Computed values

According to harmonic transition-state theory on RPBE//rev-vdW-DF2, the reaction Al(CH3CH(CH2)CH3)(dmap)* → Al(CH3CH(CH2)CH3)* + dmap* on Al-terminated θ-CuAl2(001) (dmap: 1-dimethylamino-2-propoxide) (remark: DFT didn't follow the whole path) has a log10 of the forward rate coefficient in s⁻¹ at 200 °C of 3.4, a log10 of the forward rate coefficient in s⁻¹ at 300 °C of 5.1, a log10 of the forward rate coefficient in s⁻¹ at 400 °C of 6.3 and a log10(k<sub>rev</sub>/s⁻¹) at 300 °C, per site at unit coverages of 6.3.
According to HSE06 on r2SCAN geometries, a Ga atom (bonded to 4 O at 1.85 to 1.89 Å) in amorphous Ga-Zn oxide (Ga:Zn = 5:1) (defect-free, quenched sample 1) (remark: such values missed their lab check; a learned potential made the glass) has a ⁷¹Ga NMR quadrupolar coupling parameter C_Q of -14.6 MHz.
According to LDA, t-phase (P42/nmc) ZrO<sub>2</sub> with Si dopants on 12.5% of cation sites filling adjacent cation planes in turn, planes normal to c in the polar phase (unstrained Zr<sub>28</sub>Si<sub>4</sub>O<sub>64</sub> supercell) (remark: not checked against measurements) has a ⟨ε<sub>∞</sub>⟩ of 5.33.
At the r2SCAN+rVV10//rev-vdW-DF2 level, MoBr<sub>4</sub> on Si-terminated tetragonal MoSi<sub>2</sub>(112) (remark: the same calculation in rev-vdW-DF2 missed its lab check on binding energies) shows a ΔG of adsorption at 200 °C and a pressure of 10 Pa, harmonic adsorbate model of -1.59 eV, a ΔG of adsorption at 300 °C and a pressure of 10 Pa, harmonic adsorbate model of -1.30 eV and a ΔG of adsorption at 400 °C and a pressure of 10 Pa, harmonic adsorbate model of -1.02 eV.
At the ωB97M-V//ωB97X-D3(BJ) level, the gas-phase dissociative ionization e⁻ + AlMe2Br → AlMe2 + Br⁺ + 2 e⁻ (remark: not checked against measurements) shows a reaction threshold energy from thermochemistry at 0 K of 16.30 eV.
At the HSE06 on r2SCAN geometries level, gallium mononitride (P6<sub>3</sub>mc, No. 186) (wurtzite, uniaxial tension along [10-10], all other stress components relaxed) (remark: on a coarse k-mesh that may miss the band edges) shows a band-gap energy at the highest point of the r2SCAN stress–strain curve of 1.60 eV.
According to ωB97M-V//PBE0-D3(BJ), the gas-phase reaction SiF3Br → SiF2Br + F has a bond dissociation energy at 298 K (as an enthalpy) of 663.0 kJ mol⁻¹, a Δ<sub>r</sub>G (298 K, 1 bar) of 616 kJ mol⁻¹, a Δ<sub>r</sub>G (500 K, 1 bar) of 585 kJ mol⁻¹ and a Δ<sub>r</sub>G (700 K, 1 bar) of 553 kJ mol⁻¹.
According to LAK on r2SCAN geometries, an O atom (bonded to 2 Ga and 1 Zn; to 1 In, 2 Ga and 1 Zn without the defect; 2.34 Å from the defect) at an O vacancy (charge 0; the missing O was bonded to 2 In and 2 Ga; nearest metals In at 2.1 Å, In at 2.1 Å, Ga at 2.1 Å, Ga at 2.4 Å and In at 3.5 Å) in amorphous indium gallium zinc oxide with an atomic ratio of In:Ga:Zn = 3:2:1 (remark: such values missed their lab check; a learned potential made the glass) has a ¹⁷O quadrupolar coupling constant C_Q of 3.55 MHz.